| compound | symmetry | case | functional | remark | smallest-magnitude principal value of the ⁶⁹Ga hyperfine tensor [MHz] | intermediate-magnitude principal value of the ⁶⁹Ga hyperfine tensor [MHz] | largest-magnitude principal value of the ⁶⁹Ga hyperfine tensor [MHz] |
|---|---|---|---|---|---|---|---|
| wurtzite gallium nitride | P6_3mc | In-vacancy pair (In_Ga–Va_N), charge +2, spin 1/2, about Cs symmetry, nucleus: Ga with 3 N at 1.88 Å, 3.38 Å from the atom with the most spin | HSE06 hybrid DFT | the isotropic part lacks core polarization | -19.4 | -56.0 | -56.1 |